Computed values

crystal & symmetry & system & functional & remark & result & experimental value \\
\hline
Ag$_{2}$Te$_{3}$ & Immm & (010) surface, 8.7 Å film & PBEsol+D3(BJ) & - & calculated E$_{gap}$ 0.0 eV & - \\
Ca$_{4}$S$_{3}$ & R$\bar{3}$m & (10$\bar{1}$1) surface, 10.2 Å film & PBEsol & - & WF 3.7 eV & - \\
GaPt$_{3}$ & I4/mcm & (101) surface, 6.7 Å film & PBEsol & - & density of states N(E) averaged over approximately E$_{F}$ ± 0.2 eV 0.869 states/eV per atom & - \\
rutile O$_{2}$W & - & - & PBEsol & - & enthalpy of formation -2.0 eV/atom & O2W (P21/c): formation enthalpy -590.1 kJ/mol \\
Hf$_{3}$Si & - & thin (111)-oriented layer, about 7 Å thick, with Ni for the outermost Hf & r2SCAN & - & WF 4.6 eV & - \\
La3Pd4Ge4 & C2/m & Si substituting for Ge (5-fold site), 1 in 12 & HSE06 & - & density of states N(E) averaged over approximately E$_{F}$ ± 0.4 eV 0.492 states/eV per atom & - \\
In5AlN6 & P3m1 & - & PBEsol0 & - & calculated widest DOS gap near the Fermi level E$_{F}$ 1.479 eV; calculated energy gap between occupied and unoccupied states 1.479 eV & - \\
La$_{6}$NOSn$_{2}$ & Fm$\bar{3}$m & C-for-O substitution ($\mathrm{C_{O}}$), 1 in 4 & PBEsol & doubtful & density of states N(E) averaged over approximately E$_{F}$ ± 0.4 eV 0.674 states/eV per atom & - \\
CuMnTi$_{4}$ & P4/mmm & Hf-for-Ti substitution ($\mathrm{Hf_{Ti}}$) (13-fold site), 1 in 16 & optPBE-vdW & - & density of states N(E) averaged over approximately E$_{F}$ ± 0.4 eV 1.323 states/eV per atom & - \\
Ga$_{2}$Mg$_{6}$Pt & P$\bar{6}$2m & (10$\bar{1}$0) surface, 13.4 Å film & PET-OMat-S (machine-learned potential) & - & γ$_{surf}$ 0.8 J/m² & - \\
AlCNb$_{2}$ MAX phase & - & Ru-for-Al substitution ($\mathrm{Ru_{Al}}$), 1 in 8 & PBEsol & - & density of states N(E) averaged over approximately E$_{F}$ ± 0.4 eV 0.444 states/eV per atom & - \\
CoF$_{6}$Hf & Fm$\bar{3}$m & Cu-for-Co substitution ($\mathrm{Cu_{Co}}$), 1 in 4 & r2SCAN & - & maximum local spin moment 2.769 μB & - \\